Simulation summary

| formula | symmetry | system | method | result |
|---|---|---|---|---|
| tetragonal Sn₂Nb₁₅Mg₃ | P-4m2 | (103) surface plane | r2SCAN | surface energy 1.91 J/m^2 |
| FeZnP2 | P63/mmc | - | r2SCAN | B0 84 GPa |
| orthorhombic Sn₅In₂V₃ | Cmmm | - | r2SCAN | formation energy -0.05 eV atom⁻¹ |
| tetragonal ScMnN₂ | I4₁/amd | - | HSE06 | formation energy -1.19 eV atom⁻¹ |